DFT results

CsCl-type CsAu was studied in r²SCAN, where its net magnetization equals 0.00 Bohr magnetons per atom.
tetragonal Au5InSi [P4/mmm] was studied in r²SCAN, where its K_0 equals 129 GPa.